First-principles data

[MACE-MPA-0 (machine-learned potential)] lead metatantalate (PbTa₂O₆) in P-31m, #162: elastic constant C44 = 37.00 GPa, Poisson's ratio (Hill average) = 0.314, longitudinal speed of sound in a polycrystal = 4.491 km/s, transverse speed of sound in a polycrystal = 2.338 km/s, elastic Debye temperature = 316.0 K
[r2SCAN+rVV10] ZnGeTe in P3m1, #156, on the lattice of HgGeTe (remark: doubtful): mean distance to the nearest neighbour = 2.895 Å, mean distance from the Zn site to its 6 nearest neighbours = 3.073 Å